Simulation summary

[HSE06 hybrid DFT] NiZn5S5 [I-4]: calculated least direct gap = 1.42 eV, density = 4.49 g/cm³, energy above competing phases = 184 meV/atom
[HSE06 hybrid DFT] SnGaSbO6 [Cmmm]: calculated least direct gap = 2.99 eV